HfMoCN in Pm by PET-OMat-S (machine-learned potential) (remark: without LO-TO splitting) → top zone-centre optical mode 748 cm⁻¹
Pb$_2$HfSnO$_6$ in C2/m by LDA (remark: without LO-TO splitting) → top zone-centre optical mode 780 cm⁻¹
YGa$_2$Al$_3$N$_6$ in P3m1 by MACE-MPA-0 (machine-learned potential) (remark: without LO-TO splitting) → top zone-centre optical mode 765 cm⁻¹
HfSiC$_2$ in P6$_3$mc, under biaxial strain of +1.6% in the (0001) plane, other dimensions fixed by GGA-PBEsol (remark: without LO-TO splitting) → top zone-centre optical mode 814 cm⁻¹